First-principles data

We ran DFT-PBEsol on BAlP₂ (P4̄m2, No. 115) (remark: doubtful: the k-points may have missed a band edge, or a crossing of bands) and found that its computed widest gap near the Fermi level is 0.583 eV and its computed gap between filled and empty levels is 0.583 eV.
We ran rev-vdW-DF2 on a neutral Se-site vacancy (V_{Se}) (next to 3 Mo) in molybdenum niobium selenide (MoNbSe₄) (P6̄m2, No. 187) (calculated in a cell of 24 atoms) and found that its density of states within about 0.4 eV of the Fermi level is 0.520 states/eV per atom.
We ran PET-MAD-S 1.6 (machine-learned potential) on B3 aluminum phosphide and found that its volume is 21 Å³/atom.
We ran DFT-PBEsol on a neutral Ti-site vacancy (V_{Ti}) in titanium nitride (TiN) (I4/mmm, No. 139) (32-atom supercell at -4.5% equibiaxial strain parallel to (001), N-rich growth conditions) (remark: doubtful: it includes the strain energy of another functional's geometry) and found that its formation energy is -0.7 eV.
We ran DFT-r2SCAN on cobalt copper gallium arsenide (CoCuGaAs) (Pmn2₁, No. 31) and found that its computed band gap is 0.0 eV.
When the (100) surface of TiNiSi2 (Pmn21) (3.8 Å film) is calculated with DFT (LDA), the surface energy is 1.9 J/m2.
When a sheet of indium gallium selenide (In₅GaSe₆) (Cm, No. 8) (1-layer) is calculated with HSE06@PBE (remark: doubtful), the ionization potential is 6.5 eV.
We ran r²SCAN+SOC on L12 Ag₃In (remark: doubtful: it includes the strain energy of another functional's geometry) and found that its formation energy is 0.0 eV/atom.
We ran SevenNet-l3i5 (machine-learned potential) on a N atom occupying an O lattice site (N_{O}) (next to 2 Ta) in tantalum niobium oxide (TaNbO₅) (Pm, No. 6) (on 1 of 20 sublattice sites) and found that its substitution energy is 5.1 eV.
We ran DFT (LDA) on the ordered Hf₀.₅Ti₀.₅(100) surface (C2, No. 5) (10.5 Å thick) and found that its work function is 3.3 eV.
We ran DFT-PBE on the (11-20) surface of ScGaN2 (P3m1) (8.5 Å film) and found that its surface energy is 1.3 J/m2.
We ran DFT (LDA) on the (11-20) surface of TiMoN2 (P-6m2) (4.3 Å film) and found that its work function is 4.2 eV.